Simulation summary

Calculations on Hf4AuAlN2 (space group No. 187) with r2SCAN meta-GGA yield a CIELAB lightness L* of 76, a CIELAB red-green coordinate a* of 2, a CIELAB b* (+ yellow, − blue) of -1 and a CIE 1976 a,b chroma of 2.
Calculations on SrAuGa6 (space group No. 123) with r2SCAN meta-GGA yield a CIELAB lightness L* of 80, a CIELAB red-green coordinate a* of -1, a CIELAB b* (+ yellow, − blue) of -3 and a CIE 1976 a,b chroma of 3.